Calculated properties

Compound; Space group; Functional; Formation energy per atom [eV per atom]
AlAgSTe; R3m; SevenNet-l3i5 (machine-learned potential); -0.37
Hf2InCsO6; P4/mmm; PBE; -2.43